First-principles data

- c-In₂O₃, interstitial N, net spin 1 μB at charge +4 and 0 μB at charge +3, in a metastable form at charge +3: HSE06 hybrid DFT (remark: the same atoms are lower as another defect) ΔQ (+4/+3) 3.27 amu^½ Å, maximum displacement of any atom between the q = +4 and q = +3 geometries 0.27 Å
- beta-Ga2O3 in C2/m, P on O's site, on the O site with 3 Ga neighbours at a mean 1.87 Å, net spin 1 μB at charge +2 and 0 μB at charge +1, in a metastable form at charge +2: r2SCAN meta-GGA (remark: one charge is never the lowest (negative U)) ΔQ (+2/+1) 2.27 amu^½ Å, maximum displacement of any atom between the q = +2 and q = +1 geometries 0.15 Å